DFT results

We ran MACE-MPA-0 (machine-learned potential) on the V_As (q = 0) defect (site 3 of 6) in AlAs6InSc3Y (Pmm2, No. 25) (relative to the pure elements, supercell of 24 atoms) and found that its defect formation enthalpy ΔH_f is 1.57 eV.

We ran DFT (PBE) on the V_As (q = 0) defect (next to 1 Ga and 3 In) in CuPt-type In0.5Ga0.5As (relative to the pure elements, supercell of 28 atoms) and found that its defect formation enthalpy ΔH_f is 1.99 eV.

We ran PBE+D3 on a neutral Hg-on-Cd antisite (site 3 of 3) in Cd3HgS4 (P3m1) (32-atom cell, from the pure elements) (remark: doubtful: it includes the strain energy of another functional's geometry) and found that its defect formation enthalpy ΔH_f is 0.57 eV.

When the V_Pt (q = 0) defect (10-fold site) in NiPt3Si4 (I4mm, No. 107) (relative to the pure elements, supercell of 32 atoms) is calculated with MACE-MPA-0 (machine-learned potential), the defect formation enthalpy ΔH_f is 2.06 eV.

When the O_i (q = 0) defect in ordered Hf0.5Ti0.5SiO4 (Cmmm, No. 65) (relative to the pure elements, supercell of 24 atoms) is calculated with DFT (PBE), the defect formation enthalpy ΔH_f is 1.66 eV.

When the Mo_S (q = 0) defect (next to 3 Mo) in MoS4Zr (P-6m2, No. 187) (relative to the pure elements, supercell of 24 atoms) is calculated with PET-OMAD-S (machine-learned potential) (remark: doubtful: it includes the strain energy of another functional's geometry), the defect formation enthalpy ΔH_f is 3.90 eV.

We ran MACE-MPA-0+D3(BJ) (machine-learned potential) on the S_Ag (q = 0) defect in AgNa3S2 (Ibam, No. 72) (relative to the pure elements, supercell of 24 atoms) and found that its defect formation enthalpy ΔH_f is 0.51 eV.

When the H_i (q = 0) defect in ordered Al0.5In1.5O3 (R3, No. 146) (relative to the pure elements, supercell of 40 atoms) is calculated with DFT (PBE), the defect formation enthalpy ΔH_f is 0.96 eV.